Computed values

gaseous AsMe, name: methylarsenic by ωB97M-V without VV10//ωB97X-D3(BJ) → dipole moment 0.99 D
two-atom system of uncharged Rb and Bi in free space, lowest state found, a positive value means Bi is the positive end of the dipole by scalar-relativistic r2SCAN → dipole moment (0.8 Å apart) -4.48 D, dipole moment (0.9 Å apart) -4.41 D, dipole moment (1 Å apart) -4.70 D, dipole moment (1.1 Å apart) -5.20 D, dipole moment (1.2 Å apart) -5.71 D, dipole moment (1.3 Å apart) -6.10 D
gaseous Ir(hfac)(CO), hfac: hexafluoroacetylacetonate by ωB97X-D3(BJ) → dipole moment 1.16 D
gaseous [TaI5]2 by PBE0-D3(BJ) → dipole moment 0.00 D, HOMO energy -7.10 eV, calculated HOMO-LUMO gap 3.03 eV, zero-point energy 18.2 kJ/mol, standard entropy at 298 K 751 J/(mol K), harmonic wavenumber of the strongest infrared band 204 cm-1
gaseous MoCl3(OMe), name: trichloro(methoxo)molybdenum by ωB97M-V without VV10//ωB97X-D3(BJ) → dipole moment 3.31 D
two-atom system of uncharged Y and Sb in free space, lowest state found, a positive value means Sb is the positive end of the dipole by scalar-relativistic r2SCAN → dipole moment (1.3 Å apart) -1.76 D, dipole moment (1.4 Å apart) -1.93 D, dipole moment (1.5 Å apart) -1.96 D, dipole moment (1.6 Å apart) -1.82 D, dipole moment (1.8 Å apart) -1.63 D, dipole moment (2 Å apart) -3.37 D
gaseous Si(OCH3)2(CH2CH2CH3)(cyclo[NSiH2NHSiH2]) by ωB97X-D3(BJ) → dipole moment 0.58 D
two-atom system of uncharged Br and Mo in free space, lowest state found, a positive value means Mo is the positive end of the dipole by scalar-relativistic r2SCAN → dipole moment (1.3 Å apart) -0.76 D, dipole moment (1.4 Å apart) -0.27 D, dipole moment (1.5 Å apart) 0.48 D, dipole moment (1.6 Å apart) 0.73 D, dipole moment (1.8 Å apart) 1.30 D, dipole moment (2 Å apart) 2.05 D
gaseous B(OH)(OSiH3)2 by ωB97X-D3(BJ) → dipole moment 0.68 D
gaseous SnMe4, name: tetramethyltin by ωB97M-V without VV10//ωB97X-D3(BJ) → dipole moment 0.00 D
two-atom system of uncharged Zr and Cd in free space, lowest state found, a positive value means Cd is the positive end of the dipole by scalar-relativistic r2SCAN → dipole moment (1.3 Å apart) -5.88 D, dipole moment (1.4 Å apart) -5.78 D, dipole moment (1.5 Å apart) -5.47 D, dipole moment (1.6 Å apart) -2.67 D, dipole moment (1.8 Å apart) -2.23 D, dipole moment (2 Å apart) -1.68 D
gaseous WF5(NHtBu), name: (tert-butylamido)pentafluorotungsten by ωB97M-V without VV10//ωB97X-D3(BJ) → dipole moment 5.28 D
two-atom system of uncharged Kr and In in free space, lowest state found, a positive value means In is the positive end of the dipole by scalar-relativistic r2SCAN → dipole moment (0.3 Å apart) -1.65 D, dipole moment (0.35 Å apart) -3.13 D, dipole moment (0.4 Å apart) 2.98 D, dipole moment (0.45 Å apart) -3.67 D, dipole moment (0.5 Å apart) -2.17 D, dipole moment (0.6 Å apart) -2.35 D
two-atom system of uncharged Ru and Cs in free space, lowest state found, a positive value means Cs is the positive end of the dipole by scalar-relativistic r2SCAN → dipole moment (1.4 Å apart) -0.19 D, dipole moment (1.5 Å apart) -0.67 D, dipole moment (1.6 Å apart) -0.40 D, dipole moment (1.8 Å apart) 0.51 D, dipole moment (2 Å apart) 1.68 D, dipole moment (2.2 Å apart) 2.97 D
gaseous NiCp(allyl) by PBE0-D3(BJ) → dipole moment 0.60 D, HOMO energy -5.54 eV, calculated HOMO-LUMO gap 4.66 eV, zero-point energy 407.2 kJ/mol, standard entropy at 298 K 379 J/(mol K), harmonic wavenumber of the strongest infrared band 802 cm-1
gaseous IrCp(CO)(py), py: pyridine by PBE0-D3(BJ) → dipole moment 4.82 D, HOMO energy -4.66 eV, calculated HOMO-LUMO gap 3.06 eV, zero-point energy 483.2 kJ/mol, standard entropy at 298 K 473 J/(mol K), harmonic wavenumber of the strongest infrared band 2028 cm-1